Simulation summary

formula; system; theory; remark; result
amorphous InGaZnO4 with a low mass density of 5.53 g cm⁻³; "H that isn't a hydroxyl's at an O vacancy holding one H (charge 0; with one electron trapped on metals)"; LAK on r2SCAN geometries; "not checked against measurements; a learned potential made the glass; such forms are almost never the stable ones; most sites may ionize in a larger cell; some sites aren't minima in HSE06"; "isotropic ¹H hyperfine coupling (mean over 26 sites) 64 MHz; isotropic ¹H hyperfine coupling (lowest of 26 sites) 4.0 MHz; isotropic ¹H hyperfine coupling (highest of 26 sites) 210 MHz; scatter (1σ) of the isotropic ¹H hyperfine coupling (over 26 sites) 57 MHz"
amorphous oxide with a metal composition of In:Ga:Zn = 3:2:1; "H atom (neighbours Zn at 1.74 Å (which has 4 O), In at 1.94 Å (4 O); nearest O at 2.72 and 2.81 Å) at an O vacancy holding one H (charge 0; as H on metal; the missing O was bonded to 2 In, 1 Ga and 1 Zn; nearest metals Zn at 1.9 Å, Ga at 2.0 Å, In at 2.5 Å, In at 3.0 Å and In at 3.6 Å)"; HSE06 on r2SCAN geometries; "not checked against measurements; a learned potential made the glass; it may ionize in a larger cell; this form is never the stable one in HSE06"; "isotropic ¹H hyperfine coupling 77 MHz; principal ¹H hyperfine value (smallest in size) 71.0 MHz; principal ¹H hyperfine value (middle in size) 73.0 MHz; principal ¹H hyperfine value (largest in size) 86.0 MHz"
amorphous oxide with a metal composition of In:Ga:Zn = 3:1:1; "H atom (neighbours Zn at 1.73 Å (which has 3 O), In at 1.98 Å (5 O); nearest O at 2.72 and 2.83 Å) at an O vacancy holding one H (charge 0; as H on metal; the missing O was bonded to 2 In and 2 Zn; nearest metals Zn at 1.9 Å, In at 2.3 Å, In at 2.3 Å, Zn at 2.5 Å and Zn at 3.1 Å)"; HSE06 on r2SCAN geometries; "not checked against measurements; a learned potential made the glass; it may ionize in a larger cell; this form is never the stable one in HSE06"; "isotropic ¹H hyperfine coupling 71.3 MHz; principal ¹H hyperfine value (smallest in size) 66.9 MHz; principal ¹H hyperfine value (middle in size) 68.6 MHz; principal ¹H hyperfine value (largest in size) 78.3 MHz"
amorphous oxide with a metal composition of In:Ga:Zn = 4:1:1; "H atom (neighbours Zn at 1.67 Å (which has 3 O), In at 2.14 Å (5 O); nearest O at 2.39 and 2.71 Å) at an O vacancy with one H 2.0 Å away (charge 0; as H on metal; the missing O was bonded to 3 In and 1 Zn; the metals nearest to the vacant site are In at 1.9 Å, Ga at 1.9 Å, In at 2.5 Å, In at 3.0 Å and Zn at 3.0 Å)"; HSE06 on r2SCAN geometries; "not checked against measurements; a learned potential made the glass; the structure isn't a minimum in HSE06; it may ionize in a larger cell; this form is never the stable one in HSE06"; "isotropic ¹H hyperfine coupling 85 MHz; principal ¹H hyperfine value (smallest in size) 81.0 MHz; principal ¹H hyperfine value (middle in size) 82.0 MHz; principal ¹H hyperfine value (largest in size) 90.0 MHz"